When a (0 1 0) slab of CoPS [No. 14] (10.7 Å thick film) is calculated with DFT (LDA), the ionization potential is 5.02 eV.